Compound & Case & Functional & Remark & Result \\
\hline
one F atom replacing one O atom in a-InGaZnO4 cooled at a rate of 270 K ps⁻¹ & on the oxygen site formerly bound to gallium at 1.90 Å, zinc at 1.98 and 2.05 Å and indium at 2.19 Å & HISS & a learned potential made the glass; not checked against measurements; one site in one model; includes a lasting rearrangement of the glass & (+/−) CTL below the CBM -0.44 eV \\
V_O containing one H in amorphous In_2Ga_3Zn_1O_x & site-averaged & HSE06 (relaxed in HSE06) & a learned potential made the glass; not checked against measurements; the RPA puts such levels lower in energy; some of its traps are shallow in r2SCAN, and may ionise in a larger cell & (+/−) CTL below the CBM -0.55 eV; energy of the conduction band minimum relative to the (+1/-1) transition level, after any downhill hop at each charge -0.63 eV \\
F on O's site in amorphous In-Ga oxide (In:Ga = 1:2) & at an O site originally bonded to Ga at 1.93 Å, Ga at 1.95 Å, Ga at 1.97 Å, In at 2.15 Å & DD-PBE0 & a learned potential made the glass; not checked against measurements; one site in one model; may include the glass's own relaxation; the ion has left its site, so it's more like an interstitial near a neutral vacancy & (+/−) CTL below the CBM -0.16 eV \\
N on O's site in amorphous In-Ga-Zn oxide (In:Ga:Zn = 3:1:2) & at an O site originally bonded to Zn at 1.93 Å, Zn at 1.94 Å, In at 2.05 Å & HISS & a learned potential made the glass; not checked against measurements, and a related check on crystals missed; one site in one model & (+/−) CTL below the CBM 0.94 eV; (+/−) CTL above the VBM 2.15 eV \\
an interstitial O2 molecule in amorphous In-Ga-Zn oxide (In:Ga:Zn = 1:3:6) & at a site beside a void where it rests at charge 0 as a triplet O2 molecule, with O bonded to Zn at 2.32 Å, and O bonded to no metal & HSE06 & a learned potential made the glass; not checked against measurements, and a related check on crystals missed; one site in one model & (0/−) CTL below the CBM 1.17 eV \\
Ti_B in free-standing monolayer h-BN & - & rev-vdW-DF2 & the conduction band edge is a weakly bound state; such values missed their lab check & (+/0) CTL below the CBM 3.29 eV \\
N on O's site in amorphous In-Ga-Zn oxide (In:Ga:Zn = 1:1:4) & at an O site originally bonded to Ga at 1.82 Å, Zn at 1.89 Å, Zn at 1.92 Å & HSE06 (relaxed in HSE06) & a learned potential made the glass; not checked against measurements, and a related check on crystals missed; one site in one model & (+/0) CTL below the CBM 1.75 eV; (0/−) CTL below the CBM -0.10 eV; (+/−) CTL above the VBM 1.63 eV; (+/0) CTL above the VBM 0.71 eV; (0/−) CTL above the VBM 2.55 eV \\
F occupying the oxygen site in amorphous 3:1:1 In-Ga-Zn oxide & site-averaged & HISS & a learned potential made the glass; not checked against measurements; some sites trap no further electrons; some of its traps are shallow in r2SCAN, and may ionise in a larger cell & (+/−) CTL below the CBM -0.84 eV \\